Calculated properties

Formula	Space group	System	Method	Remark	Result
Li$_{2}$MgH$_{4}$	I4/mmm	-	HSE	-	frequency of the lowest Γ-point optical mode (negative values denote imaginary frequencies) -331.3 cm-1
BeZn$_{2}$Se$_{3}$	P3m1	external pressure of 1 GPa	r2SCAN+D4	-	calculated bandgap 2.6 eV
ordered ZnTe$_{0.5}$Se$_{0.5}$	Cm	under biaxial strain of +1.6% in the (001) plane	GGA-PBEsol	doubtful	static dielectric constant κ 10
L21 FeCo$_{2}$In	-	-	SevenNet-l3i5 (machine-learned potential)	-	frequency of the lowest Γ-point optical mode (negative values denote imaginary frequencies) 127.8 cm-1
CaZn$_{2}$Si$_{2}$	I4/mmm	-	HSE	-	volume per atom 18 Å^3/atom
Mn$_{3}$Fe$_{2}$	P4/mmm	-	r²SCAN	doubtful: it relaxed to a cell whose proportions differ from the given one's by over 8%	elastic constant C$_{44}$ 80.64 GPa; largest atomic spin magnetic moment 3.815 μ_B
ordered Mg$_{0.75}$Cd$_{0.25}$Te$_{0.25}$S$_{0.75}$	R3m	[11$\bar{2}$0] axis strained uniaxially by -0.5%	r²SCAN	-	frequency of the lowest Γ-point optical mode (negative values denote imaginary frequencies) 64.52 cm-1; ⟨ε$_{∞}$⟩ 4.548; long-wavelength index of refraction (isotropic average) 2.133
ScYPt$_{2}$	Amm2	-	r²SCAN	-	density 10.65 g/cm3; average nearest-neighbor distance 2.800 Å; unit cell dimension a 4.409 Å; cell length b 3.626 Å; c-axis length 10.22 Å; mean bond length between the Sc site and its 7 nearest neighbours 2.893 Å
YTiIrZn	F$\bar{4}$3m	-	r²SCAN	-	E$_{f}$ -0.5 eV/atom
BaSrZnMoO$_{6}$	F$\bar{4}$3m	-	TM	-	electron effective mass m* 1.50 m_0
CaZn$_{3}$Au$_{4}$	P4/mmm	-	GGA-PBEsol	-	E$_{f}$ -0.3 eV/atom
Hg5SSe4	I-4	-	GGA-PBEsol	-	volume per atom 28 Å^3/atom
BaGeAs$_{2}$O$_{8}$	C2/m	-	GGA-PBEsol	-	volume per atom 14 Å^3/atom
CsAgSe	P4/nmm	-	GGA-PBEsol	-	incompressibility 22 GPa
BaInN	P4/nmm	-	PET-MAD-S 1.6 (machine-learned potential)	-	volume per atom 24 Å^3/atom
CuCdScS3	Cm	-	TASK	doubtful	electron effective mass m* 1.21 m_0
Ga$_{2}$NAs	R3m	external pressure of 12 GPa	PET-OMAD-S (machine-learned potential)	-	volume per atom 15 Å^3/atom
ordered Na$_{0.25}$Li$_{0.75}$Cl$_{0.75}$Br$_{0.25}$	Pm$\bar{3}$m	-	GGA-PBEsol	-	⟨ε$_{∞}$⟩ 3.021; long-wavelength index of refraction (isotropic average) 1.738; optical anisotropy Δn (n$_{e}$ − n$_{o}$) 0.000
Ti$_{4}$Ta$_{4}$CrMo	P$\bar{1}$	-	GGA-PBEsol	-	density of states N(E) averaged over approximately E$_{F}$ ± 0.4 eV 1.279 states/eV per atom; Voigt–Reuss–Hill shear modulus 55.66 GPa; E$_{Hill}$ 150.6 GPa; highest zone-center phonon frequency of the computed cell 250.8 cm-1; ΔH$_{mix}$ relative to Ti$_{2}$Ta$_{2}$Mo (C2/m) and Ti$_{2}$Ta$_{2}$Cr (C2/m) 5.293 meV atom⁻¹; Poisson's ratio (Voigt–Reuss–Hill average) 0.353
K$_{2}$PbTiTe$_{4}$	P2/m	-	GGA-PBEsol	-	E$_{f}$ -0.7 eV/atom
TaWSe3S	Pm	-0.75% biaxial strain in the (001) plane	rVV10	-	density of states N(E) averaged over approximately E$_{F}$ ± 0.2 eV 0.554 states/eV per atom; strain energy per atom 1.676 meV atom⁻¹; average of the two in-plane principal stresses (tension taken as positive) -1.598 GPa
NiAg5	Cmmm	+1.5% biaxial strain in the (001) plane, other dimensions held	LDA	-	density of states N(E) averaged over approximately E$_{F}$ ± 0.2 eV 0.404 states/eV per atom
RbMg$_{4}$Sb$_{3}$	R$\bar{3}$m	-	AK13	-	harmonic average of the effective mass of holes over crystal directions 0.461 m_0
ordered In$_{0.8}$Al$_{0.2}$N	R3m	-	GGA-PBEsol	-	volume per atom 14 Å^3/atom